Calculated properties

We ran DFT (PBEsol) on a neutral platinum-on-gallium antisite ($\mathrm{Pt_{Ga}}$) in Pt$_2$NiGa intermetallic [#123] (32-atom cell, from the pure elements) and found that its E$_{form}$ is 1.97 eV. When MgZnSi2N4 [I-4] is calculated with DFT (r2SCAN), the mixing enthalpy with respect to I$\bar{4}$2d ZnSiN$_2$ and I$\bar{4}$2d MgSiN$_2$ is -4.707 meV atom⁻¹. When the (100) surface of CaCu9Cd2 [P4/mbm] (12.4 Å film) is calculated with DFT (PBEsol), the density of states within about 0.2 eV of the Fermi energy is 0.313 states/eV per atom. We ran r2SCAN+SOC on a neutral tin-on-palladium antisite ($\mathrm{Sn_{Pd}}$) (site 1 of 3) in Pd$_4$NiCuSn$_2$ intermetallic [#47] (32-atom cell, from the pure elements) (remark: doubtful: it includes the strain energy of another functional's geometry) and found that its E$_{form}$ is 1.66 eV. When the (110) face of V$_2$MoPd intermetallic [#123] (8.7 Å film) is calculated with r2SCAN+SOC, the surface energy γ is 2.26 J/m^2. We ran hybrid DFT (HSE06) on Li substituting for Cu in NbRh2Cu [P4/mmm] (1 in 8) and found that its substitutional energy is -0.03 eV. When Rh$_8$Al$_7$Sb (rhodium aluminum antimonide) [#139] (close pair) is calculated with HSEsol (remark: doubtful: it includes the strain energy of another functional's geometry), the E(pair) − E(isolated defects) is -0.500 eV. When a neutral Pd vacancy (next to 4 Co and 8 Pd) in MnCoPd6 [P4/mmm] (32-atom cell) is calculated with hybrid DFT (HSE06), the density of states within about 0.4 eV of the Fermi energy is 0.496 states/eV per atom, the spin polarization around the Fermi energy is -45.51 %, the total spin moment m$_s$ of the cell is 33.18 μB and the maximum atom-resolved spin moment is 4.462 μB. We ran DFT (r2SCAN) on a substitutional hafnium impurity at the titanium site ($\mathrm{Hf_{Ti}}$) in TiZn intermetallic [#123] (1 in 16) and found that its lattice constant a is 2.872 Å, its lattice constant c is 3.726 Å, its doped-site bond distance d$_{avg}$, averaged over the 12 nearest neighbours is 2.835 Å and its volume change per atom is 1.121 %. We ran WC on F substituting for O (site 2 of 3) in WPO5 [C2/c] (1 in 20) and found that its density of states within about 0.4 eV of the Fermi energy is 0.424 states/eV per atom. We ran hybrid DFT (HSE06) on a neutral Au vacancy in PdNiAuIn [Pmmm] (32-atom cell, from the pure elements) (remark: doubtful: it includes the strain energy of another functional's geometry) and found that its E$_{form}$ is 1.42 eV. We ran HISS on the (010) face of Cd$_3$HgSe$_4$ (cadmium mercury selenide) [#31] (14.9 Å film) (remark: doubtful: it includes the strain energy of another functional's geometry) and found that its surface energy γ is 0.26 J/m^2. When the (11$\bar{2}$0) CMo$_2$Si surface [#187] (5.9 Å film) is calculated with hybrid DFT (HSE06), the density of states within about 0.2 eV of the Fermi energy is 0.351 states/eV per atom. When a neutral Mg vacancy (13-fold site) in Mg6CuGa2 [P-62m] (27-atom cell) is calculated with DFT (r2SCAN), the mean outward NN displacement Δr around the defect is -0.054 Å and the max. displacement of host atoms is 0.175 Å. We ran mBEEF on a neutral antimony monovacancy ($\mathrm{V_{Sb}}$) (site 2 of 5) in As$_3$Ga$_7$InSb$_5$ [#6] (32-atom cell, from the pure elements) (remark: doubtful: it includes the strain energy of another functional's geometry) and found that its E$_{form}$ is 2.39 eV. When BaCaAg2As2 [P-3m1] is calculated with vdW-DF2, the formation energy from the elements is -0.80 eV per atom.